amorphous Ga-Zn oxide (Ga:Zn = 1:5), Ga atom (bonded to 4 O; 2.86 Å from the defect) at an O vacancy holding one H (charge -1; as H on metal; the missing O was bonded to 2 Ga and 1 Zn; nearest metals Ga at 1.6 Å, Zn at 2.0 Å, Ga at 2.9 Å, Zn at 3.0 Å and Zn at 3.3 Å); LAK on r²SCAN geometries (remark: such values missed their lab check; a learned potential made the glass; metals trap two of the electrons, and in HSE06 such forms are almost never as stable as charge +1; the sign means little, as η is near 1); quadrupole coupling C_Q of ⁷¹Ga -23.5 MHz
ZrCl<sub>4</sub> on OH/H-terminated AlN(10-10), one OH per top Al and one H per top N, 1.08 intact molecules per nm²; RPBE-D3//r²SCAN+rVV10 (remark: not checked against measurements; the surface is metastable, as it has a lower form); adsorption energy (negative if bound) -1.92 eV
isolated slab with 6 metal-atom layers built from bulk P42/nmc Hf<sub>0.5</sub>Zr<sub>0.5</sub>O<sub>2</sub> in the (101) orientation, indexed on a 3.6 × 3.6 × 5.2 Å cell, Hf and Zr in alternate planes, with 2 H2O taken up on each face, doped with 2 Gd for Hf and 1 O vacancy per 45 Å² cell, dopants in the second cation layer at the face with the higher vacuum level before doping; r²SCAN+rVV10 (remark: this method missed its lab check; includes a lasting rearrangement of the host; includes a move of the O vacancy to the surface); segregation energy from the film's middle (negative if favorable) -0.152 eV per Gd
Rh(cyclo[C(CHCH3)CHCHCHCH])(cod) adsorbed on Rh(100), cod: 1,5-cyclooctadiene; r²SCAN+rVV10//rev-vdW-DF2 (remark: the same calculation in rev-vdW-DF2 missed its lab check; an adsorbate's ring lies on the surface, and has nearly left its metal; some starts fell apart, so it may be short-lived); formation energy (against Rh(s), CH4(g) and H2(g)) 12.69 eV
O-vacancy defect near the interface between Al<sub>2</sub>SiO<sub>5</sub> and GaN(0001), d = 3.3 Å into a-Al<sub>2</sub>SiO<sub>5</sub> from interface 1 (GaN Ga face (0001) / Al<sub>2</sub>SiO<sub>5</sub>), site bonded to 2×Al + 1×Si; HSE (remark: one site in one model; includes a wider rearrangement of the stack; not converged with the cell's size; a lower structure may be missing; this method missed its lab check); transition level above valence band of GaN (+2/0) 3.08 eV; transition level below conduction band of GaN (+2/0) 0.13 eV; transition level above valence band of amorphous Al2SiO5 (+2/0) 3.91 eV; transition level below conduction band of amorphous Al2SiO5 (+2/0) 1.80 eV
BN (space group F-43m), interstitial Au; r²SCAN (remark: the guest may have taken a host atom's site; this charge state isn't settled; may be far off, from a poor partition); Bader charge of the Au atom (defect charge +3) 0.83 e
w-Zn<sub>0.67</sub>Mg<sub>0.33</sub>O with 2.08% Si and 2.08% compensating vacancies on the cation sublattice, stress-free, one Zn<sub>30</sub>Mg<sub>16</sub>SiO<sub>48</sub> SQS, most favourable unconstrained ferroelectric reversal path identified in a cell of 48 f.u.; HSE06 on r²SCAN+rVV10 geometries (remark: not checked against measurements); switching barrier 53.9 meV per formula unit
one Rh atom replacing one Al atom 1.1 Å under the Al-terminated (110) face of Al<sub>3</sub>Ta; rev-vdW-DF2 (remark: this method missed its lab check on pure metals); substitution energy (Rh taken from solid Rh, Al returned to solid Al) -0.16 eV; segregation energy (from the like site 4.0 Å deep, negative if this site is favored) -0.87 eV
clean (-111)-oriented monoclinic HfO<sub>2</sub> surface, O atom (bonded to H and C, and to Hf of the surface; donating an H bond to O) of intact adsorbed EtCOOH, surface concentration Γ = 0.76 nm⁻²; r²SCAN ΔSCF on r²SCAN+rVV10 geometries (remark: its lab check passed, but had no case like this; at best metastable, as a reacted form is lower; a bond of the surface opens); core-level O 1s binding energy (from the vacuum level of the adsorbate-free surface, calibrated to one measured line) 537.71 eV; core-level O 1s binding-energy shift (relative to the substrate's own line) 2.22 eV; initial-state part of the O 1s shift (relative to the substrate's own line) 1.19 eV; final-state (screening) part of the O 1s shift (relative to the substrate's own line) 1.03 eV
reaction Rh(CO)* → Rh* + CO* on Si-terminated MnP-type RhSi(011) (axes b < a < c) precovered with 15.2 Si per nm², slab area 1.58 × 10⁻¹⁴ cm² per cell; rev-vdW-DF2 (remark: this method missed its lab check on clean surfaces' barriers; the surface itself rearranges; the clean surface was searched harder than the layer; the top lies below the separated reactants or products); energy of the transition state less that on the clean surface, both relative to the gas -1.26 eV
wurtzite-type ZnO with sodium substituted on 16.7% and indium on 16.7% of the cation sites, 0 GPa, Zn<sub>32</sub>Na<sub>8</sub>In<sub>8</sub>O<sub>48</sub> quasirandom supercell, single configuration, one polar domain; r²SCAN (remark: the same calculation in r2SCAN+rVV10 missed its lab check; the gap is narrow, which makes responses unsure); piezoelectric constant d33 26.7 pm/V; piezoelectric constant d31 -11.3 pm/V; piezoelectric constant d15 -15.5 pm/V; piezoelectric constant d33,f of a clamped film (along c) 12.02 pm/V
initially bare GaN(10-10), after replacing 6.1 N per nm² by 3 F each, 0.99 nm² cell; r²SCAN+rVV10 (remark: a rebuilt layer, which a real surface needn't reach); mean Bader charge before the modification (lifted surface Ga bonded to 3 F of the added atoms) 1.55 e; mean Bader charge after the modification (lifted surface Ga bonded to 3 F of the added atoms) 2.05 e
baddeleyite (ZrO<sub>2</sub>), magnesium–vacancy defect pair (Mg<sub>Zr</sub>–V<sub>O</sub>), charge +1, spin 1/2, on the O site with 3 Zr at a mean 2.09 Å, about C1 symmetry, nucleus: O with 2 Zr at 2.01 to 2.12 Å and 1 Mg at 2.12 Å, 2.57 Å from the atom with the most spin; PBEsol on HSE06 geometries (remark: this charge is never the stable one); isotropic ¹⁷O hyperfine coupling a -15.3 MHz; axial ¹⁷O hyperfine coupling b (A∥ = a + 2b) -20.3 MHz; quadrupole coupling eQVzz/h of ¹⁷O 2.02 MHz; net spin on the atom (in its Voronoi cell) 0.131 electrons
hydroxylated (101) face of α-cristobalite SiO<sub>2</sub> with 4.9 OH nm⁻² present as single silanols, band of the antisymmetric C-H stretch of CH3 bonded to N (the lower in wavenumber of 2 such; 7 modes per cell) at the reacting site before the step O-Mo(NMe2)3* → O-MoH(NMe2)2* + MeN=CH2 (earlier: Mo(NMe2)4 binds at O-H and loses NMe2 as HNMe2), computational cell 1.6 nm² in area; GGA-PBEsol (remark: such values missed their lab check in r2SCAN+rVV10); harmonic wavenumber (intensity-weighted mean) 2951 cm-1
TaC (space group Fm-3m), dissolved Mg, rich limits set by the pure elements or spontaneous vacancies, ignoring other compounds; r²SCAN (remark: not checked against measurements); equilibrium activation energy of diffusion as an interstitial, from its most stable site (Ta-rich) 11.13 eV; equilibrium activation energy of diffusion as an interstitial, from its most stable site (C-rich) 11.76 eV
bare Co(0001), Br atom (bonded to 3 Co of the surface; one of 3 alike) of reacted SiBr4 (split into BrSi (on Co) and 3 × Br (on Co)), coverage 1.19 per nm²; r²SCAN on r²SCAN+rVV10 geometries (remark: other products may be lower); Bader charge of Br (ground state) -0.44 e; Bader charge of Br (with the core hole, counting its charge) 0.02 e; adsorbate's gain of Bader electrons with the core hole (which overstates the charge transfer) 0.65
intermediate in the aqueous cleavage of the Si-O bond of Si(OSiH3)2(SiH3)-OSiH3 (a cluster model of silicon's native oxide) by H3PO4, 3 further explicit waters, etchant at 1 mol/L, associative path; at this point: adduct; ωB97M-V/SMD//B3LYP-D4; Si-O Wiberg bond order (bond to the leaving group) 0.66; intrinsic atomic orbital charge on the central Si 1.47 e; intrinsic atomic orbital charge on the leaving O -0.98 e
amorphous In-Ga-Zn oxide (In:Ga:Zn = 3:2:1), In atom (neighbours O at 2.13, 2.15, 2.16, 2.17, 2.18 and 2.42 Å; nearest metal Ga at 2.86 Å; 5.12 Å from the defect) at an O vacancy with one H 3.4 Å away (charge 0; as H on metal; the missing O was bonded to 1 Ga and 3 Zn; the metals nearest to the vacant site are Zn at 1.7 Å, Ga at 1.8 Å, Zn at 2.0 Å, In at 3.2 Å and Ga at 3.5 Å); HSE06 on r²SCAN geometries (remark: not checked against measurements; a learned potential made the glass; this method's Ga and In couplings were 30 to 70% too small in two measured radicals; the isotropic part lacks core polarization; this form is never the stable one in HSE06); isotropic ¹¹⁵In hyperfine coupling 42.2 MHz; principal ¹¹⁵In hyperfine value (smallest in size) 38.5 MHz; principal ¹¹⁵In hyperfine value (middle in size) 38.9 MHz; principal ¹¹⁵In hyperfine value (largest in size) 49.3 MHz
amorphous In-Ga-Zn oxide (In:Ga:Zn = 1:4:1), O atom (bonded to 1 In and 2 Ga; to 1 In and 3 Ga without the defect; 2.86 Å from the defect) at an O vacancy holding one H (charge +1; as H on metal; the missing O was bonded to 1 In, 1 Ga and 1 Zn; nearest metals Ga at 1.9 Å, In at 2.2 Å, Zn at 2.2 Å, Ga at 3.4 Å and Ga at 3.6 Å); r²SCAN (remark: not checked against measurements; a learned potential made the glass; without the cell's charged background, about 0.2 eV higher per unit of positive charge; with the core hole its sign may differ); initial-state O 1s binding-energy shift (relative to its element's mean in the defect-free film) 0.50 eV; initial-state O 1s binding-energy shift (relative to the same atom without the defect) 0.31 eV
HCHO* → CH<sub>2</sub>* + O* on Ir(111) at an hfac precoverage of 1.9 nm⁻², 1.61 nm² cell, hfac: hexafluoroacetylacetonate; r²SCAN+rVV10//rev-vdW-DF2 (remark: not checked against measurements); reaction energy (each species adsorbed separately) -0.09 eV
Ti–N bond scission by H<sub>3</sub>PO<sub>4</sub>(aq) in the Ti(OH)<sub>3</sub>-NHTi(OH)<sub>3</sub> cluster model of an oxidized Ti nitride surface, 1 M etchant, 3 more waters treated explicitly, bond from the metal to the incoming group forms first; ωB97M-V/SMD//B3LYP-D4 (remark: this method missed its lab check; the change with temperature is unreliable; rough, as its top isn't a saddle; the metal has fewer neighbors than in many solids, so may react far more easily than its film; the metal may hold too few waters; ωB97M-V's barriers on metals are below measured ones; forms with a further bridge, which can be much lower, were left out); Gibbs energy barrier at 80 °C (largest rise from the reactants or any minimum reached first) 48.2 kJ/mol; log10 of the Eyring rate per bond in s⁻¹ (80 °C, 1 mol/L of etchant) 5.7; Gibbs energy barrier at 160 °C (largest rise from the reactants or any minimum reached first) 48.6 kJ/mol; log10 of the Eyring rate per bond in s⁻¹ (160 °C, 1 mol/L of etchant) 7.1
diamond cubic Si, gold–selenium defect pair (Au<sub>Si</sub>–Se<sub>Si</sub>), total magnetic moment 2 μB for q = +1 and 1 μB for q = 0; HISS + one-dimensional multiphonon theory with HSE06 coupling (remark: the spin is unsure; from an extrapolated curve; other routes probably dominate; such values missed their lab check badly, and real capture can be far faster); direct multiphonon capture cross-section at 300 K (electron capture at charge +1) 5.9e-23 cm²
amorphous 5:1:3 indium-gallium-zinc oxide, In atom (bonded to 6 O; 2.61 Å from the defect) at interstitial H (charge +1; as a hydroxyl; nearest metals Ga at 2.5 Å, In at 2.6 Å, In at 2.6 Å, In at 2.9 Å and In at 3.1 Å); LAK on r²SCAN geometries (remark: such values missed their lab check, which had only other elements; a learned potential made the glass); quadrupole coupling C_Q of ¹¹⁵In 115 MHz
β-Si<sub>3</sub>N<sub>4</sub>(0001) functionalized with NH<sub>2</sub> at 6.0/nm² and NH at 6.0/nm², band of the scissor of CH2 bonded to C and N (mixed with the antisymmetric deformation of CH3 bonded to C; the lower in wavenumber of 2 such; one mode per cell) at the reacting site before the step N-Hf(NH2)(NEtMe)2* + NH3 → N-Hf(NH2)2(NEtMe)* + HNEtMe (earlier: Hf(NEtMe)4 binds at N-H and loses NEtMe as HNEtMe, then NH3 replaces the grafted group's NEtMe with NH2, releasing HNEtMe), computational cell 1.5 nm² in area; r²SCAN+rVV10; share of the named motion in the band 74 %